Ac₂O₆Rb₃Y (C2/m, monoclinic) / r2SCAN shifted to the HSE06 gap / direct optical absorption onset E_onset at 1 μm⁻¹: 4.70 eV / theoretical E_onset − Eg: 0.22 eV / direct optical absorption onset E_onset at 10 μm⁻¹: 5.22 eV / absorption coefficient at 589 nm from direct transitions: 0.00 per μm / limiting efficiency of a 0.5-micrometre-thick solar cell based on the direct absorption spectrum: 0.0 %